First-principles data

Within HISS, SrAlGa4 (No. 191) is found to have a mean atomic volume of 20.6 A^3/atom. CaB2GeO6 (No. 148) was studied in optB88-vdW, where its calculated smallest direct gap equals 4.567 eV. Within MACE-MPA-0 (machine-learned potential), Ba3SiSe5 (No. 140) is found to have a formation energy per atom of -1.54 eV/atom. Within LDA, vanadium diphosphide (No. 12) (remark: doubtful: it includes the strain energy of another functional's geometry) is found to have a formation energy per atom of -0.74 eV/atom. Within rSCAN, VRh2Ga (No. 225) is found to have a mean density of states in a window of roughly ±0.2 eV centred on EF of 1.029 states/eV per atom, a mean Fermi speed of 1.879 10⁵ m/s, a spin polarization near EF of 85.21 % and a maximum site-projected spin moment of 1.551 μ_B. LiAu5Al (No. 123) was studied in PBEsol, where its calculated band-gap energy equals 0.00 eV. TiSnO4 (I41/amd) was studied in r²SCAN, where its lowest optical-branch frequency at the BZ center (negative for an imaginary mode) equals -124.1 cm⁻¹. Within HISS, Pb3Hg5S6Se2 (No. 156) is found to have a calculated band-gap energy of 0.77 eV.